Simulation summary

- magnesium zinc chloride MgZnCl₄ in P2/m, two-dimensional crystal, 2L: HSE06@PBE theoretical direct gap E_g,dir 6.051 eV
- Y₂ScAl₂InN₆ in C2/m: PBEsol cell volume per atom 12 Å3/atom
- tantalum vanadium niobium nitride TaVNbN₃ in P3: PBE N(E) within ~0.4 eV of E_F 0.208 states/eV per atom
- CuInSe2 in Pmn21, (100) surface, 4.1 Å film: PET-MAD-S 1.6 (machine-learned potential) E_surf 0.3 J/m²
- Ga₄TeSe₂S in P3m1, neutral Ga_Te defect, 32 atoms/cell: LDA (remark: doubtful: the moment doesn't fit the electron count, so bands are partly filled on this k-mesh) total magnetization of the cell 0.718 μB, largest local spin magnetic moment μ_spin 0.122 μB
- Ge3Si7 in Imm2: LDA ΔE_f 0.0 eV atom⁻¹
- tungsten chromium molybdenum nitride W₃CrMo₂N₆ in R3: optB86b-vdW N(E) within ~0.4 eV of E_F 0.541 states/eV per atom
- lead oxide PbO in P4/nmm, two-dimensional crystal, 1-layer-thick film: rVV10 theoretical band gap 2.5 eV; vs experiment: bulk PbO (α-PbO litharge, tetragonal, P4/nmm): band gap = 1.92 eV
- chromium iron ruthenium nitride Cr₄FeRu₃N₂ in I4/mmm: MACE-MPA-0 (machine-learned potential) ΔE_f -0.1 eV atom⁻¹
- hafnium titanium oxide HfTiO₄ in Pmc2₁, In_Ti defect, site fraction 1/4: PBEsol substitution energy 6.9 eV
- LiBSTe in Pmm2, neutral V_Li defect, 32 atoms/cell: PBEsol maximum atomic displacement in the host lattice 0.369 Å
- ZnCdAl4O8 in F-43m: PBE static dielectric constant 10
- Hf6C5 in C2/m, (110) surface, 14.1 Å film: PBE work function φ 2.9 eV
- rhombohedral CrBr₃, two-dimensional crystal, 1-layer-thick film: r2SCAN+rVV10 electron affinity χ 4.8 eV
- B2 AuZn, (110) slab, slab thickness = 9.0 Å: WC work function φ 4.8 eV
- WCu₅ intermetallic in P6₃22, (101̄0) slab, slab thickness = 7.8 Å: r²SCAN (remark: doubtful: it includes the strain energy of another functional's geometry) E_surf 2.2 J/m²